Calculations on rhenium on the aluminum site in zincblende AlAs (F-43m) with r2SCAN with HSE06 band edges yield a ZPL energy for electron capture by the +1 charge state of 1.25 eV, a Franck–Condon relaxation energy on electron trapping by the +1 charge state of 0.14 eV, an avg. phonon energy (e⁻ capture at q = +1) of 39 meV, a lower bound on the Huang–Rhys factor S for electron capture in charge state +1 of 3.5, a classical electron capture barrier ΔE_b (initial charge +1) of 2.26 eV and a free-to-bound emission linewidth at 300 K (electron capture in charge state +1) of 0.21 eV.
Calculations on 2H-WSe₂ (space group P63/mmc) with Br replacing 1.56% of the Se atoms (5.0×10²⁰ cm⁻³) (layered crystal in bulk form, neutral dopant superlattice, r2SCAN+rVV10 cell parameters of the undoped host, SOC excluded) with r2SCAN on r2SCAN+rVV10 geometries (remark: not checked against measurements) yield a band-unfolding weight on the Fermi surface of 69 %, a Br character of the band at the Fermi surface of 3.2 % and a projected weight of the undoped band on the atom to be replaced, at the Fermi surface of 0.4 %.
Calculations on AlH(CH₃)₂ on Al/Ni-terminated NiAl(110) with 3.2 preadsorbed PF₃ per nm² (in-plane cell area 0.94 nm²) with RPBE//rev-vdW-DF2 (remark: the same calculation in rev-vdW-DF2 missed its lab check on clean surfaces) yield a chemisorption or physisorption energy (negative if bound) of -0.46 eV and a change in adsorption energy relative to the clean surface (positive = weaker binding) of 0.60 eV.
Calculations on SiH₃SiH₂SiH₂ adsorbate on Ni/Si-terminated NiSi(111) with a preadsorbed iPr-amd density of 1.3 nm⁻² (1.54 nm² cell, iPr-amd: N,N'-diisopropylacetamidinate) with rev-vdW-DF2 (remark: this method missed its lab check on clean surfaces) yield a reaction energy of formation from gaseous SiH₄ and gaseous H₂ of -0.97 eV.